Calculated properties

PBE+D4 run on 2H beta-gallium selenide, 2D slab, 3 layers finished: ionization potential = 5.3 eV [lab value: GaSe (phase not stated): ionisation energy 5.4 eV]
rev-vdW-DF2 run on GeBi2Te4 (R-3m), 2D slab, 1 layer finished: ionization potential = 5.4 eV
r²SCAN+rVV10 run on As4S3Se3, sheet (remark: doubtful) finished: ionization potential = 5.5 eV
HSE06@PBE run on ordered Hf0.5Zr0.5O2 (Pmmn), (100) surface, 7.1 Å film finished: ionization potential = 7.0 eV
PBE0@PBE run on ZrSiO4 (I41/amd), (110) surface, 4.7 Å film finished: ionization potential = 9.4 eV
PW91 run on ordered InP0.5Sb0.5 (R3m), (11-20) surface, 6.6 Å film finished: ionization potential = 4.8 eV
HSE03 run on ScGaAlN3 (P3m1), (11-20) surface, 8.1 Å film finished: ionization potential = 5.0 eV
DFT (LDA) run on 3C-silicon carbide (F-43m), (110) surface, 6.2 Å film, hydrogen-capped finished: ionization potential = 5.3 eV
DFT-PBEsol run on SnSi3 (R3m), (11-20) surface, 4.0 Å film, hydrogen-capped finished: ionization potential = 5.0 eV
hybrid DFT (HSE06) run on SnPt2S2Te3Se, 2D slab (remark: doubtful) finished: ionization potential = 5.8 eV
DFT-PBEsol run on indium monosulfide (InS), 2D slab finished: ionization potential = 5.8 eV
DFT (LDA) run on ordered LaGa0.5Al0.5O3 (R-3), (11-20) surface, 5.4 Å film finished: ionization potential = 6.2 eV
DFT-PBE run on GaInAsBi (R3m), (11-20) surface, 6.7 Å film finished: ionization potential = 4.5 eV
PBE+D3(BJ) run on rhombohedral aluminum carbide (R-3m), (11-20) surface, 8.3 Å film finished: ionization potential = 4.7 eV
DFT-PBE run on BaSrHfZrO6 (I-4), (100) surface, 5.9 Å film finished: ionization potential = 4.9 eV
PBE+D3 run on KAgBr2 (P-3m1), (10-10) surface, 3.7 Å film finished: ionization potential = 5.3 eV